DFT results

When an iridium interstitial (Ir_i) in baddeleyite-type HfO2 (charge 0, spin 1/2, about C1 symmetry, nucleus: O with 3 Hf at 2.13 to 2.22 Å and 1 Ir at 2.15 Å, 2.15 Å from the atom with the most spin) is calculated with r²SCAN on HSE06 geometries (remark: this charge is never the stable one), the eQV_zz/h at the ¹⁷O nucleus is -3.66 MHz and the net unpaired spin inside the atomic Voronoi polyhedron is 0.133 electrons.